We ran DFT-PBEsol on monoclinic (P21/c) ZrO2 with Si on 6.25% of the cation sites (stress-free, one quasi-random Zr30Si2O64 cell) and found that its average clamped static dielectric constant is 19.5, its ε$_{min}$^S (static, smallest principal value) is 16.8, its intermediate principal value of the clamped static dielectric tensor is 19.8 and its largest principal static dielectric constant at fixed strain is 21.8.
We ran DFT (LDA) on Hf$_{0.5}$Zr$_{0.5}$O$_2$, polar orthorhombic Pca21 structure, O sublattice 1.56% vacant with no charge compensation ((001) film, equibiaxial strain 0%, one SQS realization, cell contents Hf$_{16}$Zr$_{16}$O$_{63}$) (remark: not checked against measurements) and found that its average clamped static dielectric constant is 22.8, its clamped out-of-plane dielectric constant of the film (static) is 23.1, its mean high-frequency relative permittivity is 5.56, its static dielectric constant along the long a axis at fixed strain is 20.3, its b-axis static k value at fixed strain is 25.0 and its static dielectric constant along the polar c axis at fixed strain is 23.1.
We ran DFT-r2SCAN on tetragonal P42/nmc Hf$_{0.5}$Zr$_{0.5}$O$_2$ with Ba substituting 3.12% of the cation sites and charge-compensating vacancies on 1.56% of the O sites (in-plane lattice fixed to the polar phase's (001) plane at 0% biaxial strain, most stable orientation of this phase, one Zr$_{16}$Hf$_{15}$BaO$_{63}$ special quasirandom structure) (remark: the same calculation in r2SCAN+rVV10 missed its lab check; the tetragonal cell is distorted, and is tetragonal only on average) and found that its average clamped static dielectric constant is 36.0, its zero-frequency out-of-plane permittivity, strain-clamped, with in-plane fourfold axis is 37.4, its ε$_{min}$^S (static, smallest principal value) is 30.7, its intermediate principal value of the clamped static dielectric tensor is 37.9 and its largest principal static dielectric constant at fixed strain is 39.3.
We ran DFT (LDA) on rutile TiO2 with 2 Sc for Ti and 1 O vacancy in 8 formula units (lowest arrangement found, (110) film clamped to the lattice of SnO2, space group Cm, the ideal rutile cell's axes a ≤ b, single domain at 0 K and fixed strain) (remark: the same calculation in r2SCAN+rVV10 missed its lab check; for one orientation of the dopants; undoped rutile TiO2 comes out much too soft) and found that its average static permittivity ⟨ε$_s$⟩ is 59.8, its static dielectric constant perpendicular to the film is 27.7, its static k-value in the a direction is 49.5, its ε$_b$(0) is 49.9 and its static permittivity ε$_c$ is 80.0.